Simulation summary

Zr (Fm-3m), (110) surface, 7.9 Å film by HISS (remark: doubtful: it includes the strain energy of another functional's geometry) → surface energy 1.77 J/m² [observed: Zr (α (hcp), P63/mmc): mean surface energy = 1.9 J/m²]
RbBrF2 (R-3m, #166), (11-20) slab, 6.8 Å film by r2SCAN meta-GGA → surface energy 0.16 J/m²
Sc3AgIn2 (P-3m1), (10-10) surface, 4.3 Å film by BEEF-vdW (remark: doubtful: it includes the strain energy of another functional's geometry) → surface energy 1.17 J/m²
MgHf2S4 (C2/m), (001) surface, 11.0 Å film by mBEEF (remark: doubtful: it includes the strain energy of another functional's geometry) → surface energy 1.57 J/m²
YMnFeGe2 (I-4m2, #119), (100) slab, 3.9 Å film by MACE-MPA-0 (machine-learned potential) → surface energy 1.48 J/m²
paramontroseite vanadium(IV) oxide, (100) slab, 9.3 Å film by DFT (PBEsol) → surface energy 0.50 J/m²
La6RhSn2 (P-62m, #189), (10-10) slab, 22.0 Å film by r2SCAN+D3(BJ)-ATM+SOC (remark: doubtful: it includes the strain energy of another functional's geometry) → surface energy 0.95 J/m²
Cu2HfSe3 (C2/m), (110) surface, 11.2 Å film by MACE-MPA-0 (machine-learned potential) → surface energy 0.45 J/m²
HfPtPdCu (I-4m2, #119), (100) slab, 9.9 Å film by HSE06 hybrid DFT (remark: doubtful: it includes the strain energy of another functional's geometry) → surface energy 2.15 J/m²
Pt4AuSn (P2_1/m, #11), (001) slab, 20.8 Å film by r2SCAN meta-GGA → surface energy 1.11 J/m²
ScAu2Zn (Fm-3m, #225), (110) slab, 6.9 Å film by PET-MAD-S 1.6 (machine-learned potential) → surface energy 1.17 J/m²
CsRbY2Se4 (P-6m2, #187), (11-20) slab, 4.2 Å film by DFT (PBEsol) → surface energy 0.40 J/m²
CaZnGa3 (I-4m2, #119), (100) slab, 4.2 Å film by DFT-LDA (remark: doubtful: it includes the strain energy of another functional's geometry) → surface energy 1.03 J/m²
Ti3Ru (Immm, #71), (010) slab, 8.9 Å film by r2SCAN+rVV10 → surface energy 2.43 J/m²
CsBeF3 (P2_12_12_1, #19), (001) slab, 12.9 Å film by DFT (PBEsol) → surface energy 0.12 J/m²
CaBiO2Cl (P2_1/m, #11), (010) slab, 6.1 Å film by DFT (PBEsol) → surface energy 0.60 J/m²
Hg3STe2 (Cmc2_1, #36), (100) slab, 6.7 Å film by HSE03 (remark: doubtful: it includes the strain energy of another functional's geometry) → surface energy 0.11 J/m²
Hf3Rh2NiGa3 (P-62m, #189), (10-10) slab, 12.3 Å film by PET-OMat-S (machine-learned potential) → surface energy 1.81 J/m²
IrGaAl4 (I4_1/amd, #141), (010) slab, 6.3 Å film by r2SCAN+rVV10+SOC (remark: doubtful: it includes the strain energy of another functional's geometry) → surface energy 1.61 J/m²
Hf3ZnGa3 (C2/m, #12), (100) slab, 9.5 Å film by WC (remark: doubtful: it includes the strain energy of another functional's geometry) → surface energy 2.04 J/m²
BaAg2Al2 (P4/nmm), (100) surface, 6.9 Å film by PET-OMat-S (machine-learned potential) → surface energy 0.60 J/m²
NbAs2 (niobium diarsenide) (C2/m, #12), (100) slab, 16.3 Å film by PET-OMat-S (machine-learned potential) → surface energy 1.15 J/m²
Au2Al (Fm-3m, #225), (110) slab, 8.5 Å film by HSE03 (remark: doubtful: it includes the strain energy of another functional's geometry) → surface energy 0.84 J/m²
Pd (palladium) (R-3m, #166), (0001) slab, 4.5 Å film by MS1 → surface energy 1.41 J/m² [observed: Pd (fcc, Fm-3m): mean surface energy = 2.1 J/m²]
Sr2Cu2CoO2Se2 (I4/mmm), (100) surface, 3.9 Å film by r2SCAN meta-GGA (remark: doubtful: it includes the strain energy of another functional's geometry) → surface energy 0.69 J/m²
Mg2Sc2Co (I4/mmm, #139), (001) slab, 10.0 Å film by HSE06 hybrid DFT (remark: doubtful: it includes the strain energy of another functional's geometry) → surface energy 0.79 J/m²
delta-Al3Ni2, (11-20) slab, 6.0 Å film by PET-OMat-S (machine-learned potential) → surface energy 1.63 J/m²
Ta4Mo5 (I4/mmm, #139), (110) slab, 6.8 Å film by EAM (force field) → surface energy 2.20 J/m²
Ni5Si (P-62m), (10-10) surface, 14.7 Å film by r2SCAN meta-GGA → surface energy 2.62 J/m²
LuScO3 (lutetium scandium oxide) (Pnma, #62), (100) slab, 8.4 Å film by SevenNet-0 (machine-learned potential) → surface energy 1.25 J/m²
K4ZnSb2 (R-3m, #166), (10-10) slab, 5.1 Å film by DFT-LDA (remark: doubtful: it includes the strain energy of another functional's geometry) → surface energy 0.29 J/m²
Sr2PdGa3 (P-6m2, #187), (11-20) slab, 6.5 Å film by DFT (PBEsol) → surface energy 0.97 J/m²